pristine Si0.5Ge0.5(100) with buckled dimers in a p(2×2) arrangement, reacted AsH3 (split into AsH2 (on Si) and H (on Si)), adsorption density 0.82 nm⁻²
functional: r2SCAN on r2SCAN+rVV10 geometries
remark: one random arrangement of the alloy; other products may be lower
adsorbate-induced vacuum level shift relative to the adsorbate-free surface: 0.02 eV

monoclinic ZrO2, Ni at an interstitial site, charge +2, defect conc. 1E20 cm-3, w/o free-carrier scattering
functional: r2SCAN + T-matrix and Boltzmann transport
remark: this method missed its lab check on dopants that give free carriers; the defect's scattering is probably a little low; the host's anharmonic force constants fit less well than usual
mean phonon-defect scattering rate at 1.5 THz (force-constant perturbation only): 3.1 ns⁻¹
mean phonon-defect scattering rate at 2 THz (force-constant perturbation only): 6.8 ns⁻¹
mean phonon-defect scattering rate at 3 THz (force-constant perturbation only): 26 ns⁻¹
mean phonon-defect scattering rate at 4 THz (force-constant perturbation only): 79 ns⁻¹
mean phonon-defect scattering rate at 6 THz (force-constant perturbation only): 120 ns⁻¹
mean phonon-defect scattering rate at 8 THz (force-constant perturbation only): 150 ns⁻¹

β-Ga2O3, O self-interstitial, spin magnetic moments of 1 and 0 μB in charge states -1 and -2, respectively, metastable in charge state -2
functional: r2SCAN + one-dimensional multiphonon theory with HSE06 coupling
remark: one charge is never the lowest (negative U); a lower electronic state was found; the carrier changes its orbital on the way; other routes probably dominate; depends on where the coupling is taken; such values missed their lab check badly, and real capture can be far faster
σn (direct multiphonon, 300 K, q = -1): 1.3e-21 cm²

the reaction SiIOH* → SiOH* + I* on Si-terminated Mo5Si3(110)
functional: harmonic transition-state theory on optB88-vdW//rev-vdW-DF2
remark: the same calculation in rev-vdW-DF2 missed its lab check on barriers
log10 of the forward rate coefficient in s⁻¹ at 200 °C: 9.3
log10 of the forward rate coefficient in s⁻¹ at 300 °C: 9.9
log10 of the forward rate coefficient in s⁻¹ at 400 °C: 10.3
log10 of the reverse rate constant in s⁻¹ at 300 °C, per site at unit coverages: 4.8

the gas-phase ligand exchange WH2(O)F2 + SiH4 → WH3(O)F + SiH3F
functional: ωB97M-V//ωB97X-D3(BJ) (ωB97X-V for some structures)
Eckart tunneling coefficient of the highest-lying transition state at 100 °C: 1
Eckart tunneling coefficient of the highest-lying transition state at 200 °C: 1
Eckart tunneling coefficient of the highest-lying transition state at 300 °C: 1
Eckart tunneling coefficient of the highest-lying transition state at 400 °C: 1

first transition state in the aqueous cleavage of the Si-H bond of Si(SiH3)(OH)2-H (a cluster model of silicon) by HF with H3O⁺, 3 further explicit waters, etchant at 1 mol/L, its parts already together, associative path; at this point: Si-F forms and 3 H transfers
functional: B3LYP-D4/C-PCM
r(Si–H_leaving): 1.473 Å
absolute value of the imaginary frequency: 163 1/cm
interatomic distance r(Si-F) for the developing bond: 2.238 Å
∠(forming bond, bond to LG): 80 °

LaAlO3 (amorphous), reaction La-O + H2 → La-H + H-O of one molecule with one La-O bond, one representative 2.64 Å bond, the attacked lanthanum having 7 O neighbours and the leaving O having 2 Al and 1 La neighbours at 92° and 113° from the bond, at the transition state
functional: r2SCAN+rVV10
remark: a learned potential made the glass; other bonds change too; the attacked bond doesn't fully break
Bader charge on the attacked La atom: 2.08 e
net Bader charge on the departing O: -1.52 e
Bader effective charge of the attacking H atom from the molecule: -0.64 e
QTAIM charge of the transferred H atom: 0.63 e

Al-N bond breaking by HF(aq) plus H3O⁺(aq) in AlN modeled as an AlCl2(H2O)-NHAl(OH)2(H2O) cluster, reactants plus 3 explicit H2O, preformed etchant complex conc. 1 M, incoming group attaches to the metal first
functional: LC-ωPBE-D3(BJ)/SMD//B3LYP-D4
remark: this method missed its lab check; includes the metal's uptake of water; the metal may hold too few waters; forms with a further bridge, which can be much lower, were left out
G(reactant complex) − G(separated reactants) at 25 °C: -60.7 kJ/mol
free energy of the Al–F bond-forming transition state TS1 relative to the isolated reactants at 25 °C: -38.7 kJ/mol
Gibbs free energy of the intermediate (bond intact, new non-water ligand on the metal) relative to the separated reactants at 25 °C: -80.8 kJ/mol
relative free energy of TS2 at 25 °C (Al-N cleavage, separated reactants taken as zero): -19.5 kJ/mol
ΔG(separated reactants → product complex) at 25 °C: -128.7 kJ/mol

luzonite Ga0.75Al0.25As [P-43m, No. 215], Cu at an interstitial site, chemically ordered alloy, growth conditions giving the lowest formation energy, Δμ(Cu) = 0 eV with respect to elemental Cu
functional: r2SCAN with HSE06 band edges
remark: a lower state may be missing; the guest may have taken a host atom's site; not checked against measurements
formation energy at the VBM for charge state -1: 3.74 eV

Al3 N4 Y1 [Cm, No. 8], Nb dopant on an Al site, alloy with ordered site occupancy, 2a crystallographic site with 4 adjacent nitrogen atoms, 1.95 Å away on average
functional: HSE06
remark: less sure for a partly filled d or f shell; the host's gap may be too narrow
trap level Et − Ev (+2/+1): 2.43 eV
trap depth Ec − Et (+2/+1): 1.30 eV
trap level Et − Ev (+1/0): 2.87 eV
trap depth Ec − Et (+1/0): 0.86 eV

clean Rh(111), surface Rh atom (bonded to 9 Rh, and to Cl of the adsorbate; level with the adsorbate-free surface's top heavy atom; one of 6 alike) beside intact adsorbed MoOCl4, adsorption density 1.01 nm⁻²
functional: r2SCAN+rVV10
remark: at best metastable, as a reacted form is lower
shortest Rh–Rh bond length: 2.64 Å
maximum Rh–Rh bond length: 2.72 Å
d(Rh–Cl_ads): 2.47 Å

ordered Hf0.5Zr0.5O2 [Pc, No. 7], C dopant on an O site, O site, 1 Hf + 2 Zr neighbours at a mean 2.11 Å, net moment 0 μB at charge 0 and 1 μB at charge -1, metastable form at charge -1
functional: HISS
remark: one charge is never the lowest (negative U); a lower electronic state was found; from an extrapolated curve; such values missed their lab check
Franck–Condon energy EFC in final charge state -1, from the ground-state geometry of initial charge state 0: 3.40 eV

Sc2O3(s) [Ia-3], etch reaction 1/2 Sc2O3(s) + 3 Hhfac(g) → Sc(hfac)3(g) + 1.5 H2O(g)
functional: HSE06-D3(BJ)//r2SCAN+rVV10
remark: only r2SCAN+rVV10 has a lab check's verdict; the last uptake includes an O atom's return to its site
ΔE_rxn per atom removed (overall reaction): -0.29 eV

Al3 Ni5 [Cmmm, No. 65], random vacancies on the Al sublattice, 17% Al-site defects, equivalent to 6.2 in every 100 lattice sites, spins initialized ferromagnetically
functional: PBEsol
RMS atomic displacement from lattice sites: 0.17 Å
ε_max, largest principal strain against the volume-matched perfect crystal, in any cell, ±2 pp: 1.3 %

clean hexagonal 4H-SiC(11-20), N atom (bonded to 2 C, and to Si of the surface) of intact adsorbed pyridine, adsorption density 0.93 nm⁻²
functional: HSE06 ΔSCF on r2SCAN+rVV10 geometries
EB(N 1s) (adsorbate-free surface E_vac = 0, calibrated to one experimental line): 402.94 eV

In-Ga-Zn oxide (amorphous, 4:1:1 metal atomic ratio), O atom (bonded to 2 In and 1 Ga; 3.44 Å from the defect) at an O vacancy with one H 4.2 Å away (charge -1; as H on metal; the missing O was bonded to 1 In and 2 Ga; the metals nearest to the vacant site are Zn at 1.7 Å, In at 1.8 Å, In at 2.3 Å, In at 2.4 Å and Ga at 3.5 Å)
functional: HSE06 on r2SCAN geometries
remark: such values missed their lab check; a learned potential made the glass; metals trap two of the electrons, and in HSE06 such forms are almost never as stable as charge +1
oxygen-17 quadrupolar coupling C_Q: 5.60 MHz

bare monoclinic HfO2(001), Cl atom (bonded to Si; one of 2 alike) of intact adsorbed SiCl4, coverage 0.95 per nm²
functional: HSE06 ΔSCF on r2SCAN+rVV10 geometries
remark: its lab check passed, but had no case like this; the surface is metastable, as it has a lower form; at best metastable, as a reacted form is lower
EB(Cl 2p3/2) (adsorbate-free surface E_vac = 0, calibrated to one experimental line): 203.20 eV

bixbyite In2O3 [Ia-3, No. 206], Os dopant on an In site, charge +2, spin 3/2, on the In site with 6 O at a mean 2.18 Å, about S6 symmetry, nucleus: In with 6 O at 2.10 to 2.33 Å, 3.37 Å from the atom with the most spin, mean of 6 alike
functional: r2SCAN on HSE06 geometries
¹¹⁵In nuclear quadrupole coupling constant: 169 MHz
Voronoi spin population of the atom: 0.014 electrons

hydroxylated α-Al2O3(0001), with 15.3 bridging OH per nm², C atom (in C4H13AlNO; bonded to 3 H and C) of the adsorbed product of the step O-AlH2(NEtMe2)* + H2O → O-AlH(OH)(NEtMe2)* + H2 (earlier: AlH3(NEtMe2) binds at O-H and loses H as H2), coverage 0.73 per nm²
functional: HSE06 ΔSCF on r2SCAN+rVV10 geometries
remark: its lab check passed, but had no case like this; the product may have lower forms
EB(C 1s) (adsorbate-free surface E_vac = 0, calibrated to one experimental line): 289.14 eV

reaction Ni(tmeda)Cl2(g) + 1/3 (CH3)2NNH2(g) → Ni(s) + tmeda(g) + 2/3 HCN(g) + 2 HCl(g), tmeda: tetramethylethylenediamine
functional: ωB97M-V with measured sublimation enthalpies
remark: this method missed its lab check
enthalpy of reaction at 298 K: 1.89 eV

As1 B1 [F-43m, No. 216], (111)-oriented surface, 19.3 Å slab, cut between atomic planes 2.07 Å apart, with B outermost on one side and As on the other, reconstructed in a cell of 3.38 × 5.86 Å, on the side cut with As outermost, for the outermost As atom
functional: r2SCAN
remark: may depend on the slab's thickness
Bader charge: -0.18 e
shortest As-B interatomic distance: 2.044 Å

B1 P1 [F-43m, No. 216], under [100] uniaxial tensile stress
functional: r2SCAN
σ_true at 15% tensile strain: 46.0 GPa
σ_true at 17.5% tensile strain: 52.0 GPa
σ_true at 20% tensile strain: 57.4 GPa
σ_true at 22.5% tensile strain: 62.0 GPa
σ_true at 25% tensile strain: 65.9 GPa
σ_true at 27.5% tensile strain: 68.9 GPa

SiMe3(NMe2) adsorbed on Ge(111), with one Cl on each top Ge atom, coverage 0.80 per nm², intact
functional: r2SCAN+rVV10
nearest nonbonded approach of adsorbate N to surface Cl: 2.90 Å
largest change in d(Si–C) from the free to the adsorbed molecule: -0.012 Å
largest change in d(Si–N) from the free to the adsorbed molecule: 0.011 Å

Cp2MoH2_ads → CpMoH2_ads + Cp_ads on Mo(110) precovered with 11.4 nm⁻² of H, surface cell area 1.75 nm²
functional: r2SCAN+rVV10//rev-vdW-DF2
remark: the same calculation in rev-vdW-DF2 missed its lab check on clean surfaces' barriers; an adsorbate's ring lies on the surface, and has nearly left its metal; an adsorbed state may be short-lived
forward activation barrier from the adsorbed reactant: 0.20 eV